compound, space group, theory, calculated band gap [eV], experiment
Be2Rh, No. 139, PBE, 0.00, "Be2Rh (phase not stated): band gap = 0 eV (a metal, no gap)"
ilmenite-type magnesium titanate, -, HSE06, 5.28, band gap = 3.7 eV (geikielite)
GeAsTe2I, P3m1, HSE06, 0.90, -
O3RbTe, No. 160, DD-r2SCANH with spin-orbit coupling, 0.80, -
CoF6K2Li, No. 225, HSE06, 5.22, -
Cl6NbRb, No. 148, DD-RSH-CAM with spin-orbit coupling, 4.72, -
Cu3S2Tl, No. 12, r²SCAN, 0.55, -
Nb2O5, I41/amd, HSE06, 3.00, Nb2O5 (amorphous): band gap = 3.4 eV
Cl4I2K2Te, No. 58, r2SCAN+rVV10, 2.12, -
In2PSb, No. 160, HSE06, 0.00, -
N4PRbW, No. 173, r²SCAN, 2.74, -
BiMo2O8Tl, No. 49, an optimally tuned hybrid with spin-orbit coupling, 3.44, -
BiIInSe2, No. 160, DD-r2SCANH with spin-orbit coupling, 0.84, -
chalcopyrite-type zinc tin phosphide, -, r2SCAN+rVV10, 1.28, "band gap = 1.66 eV (298 K, direct)"
Ba2HfO4, Pnma, HSE06, 4.60, -
Zn(NH2)Cl, I212121, G0W0 with spin-orbit coupling, 6.61, -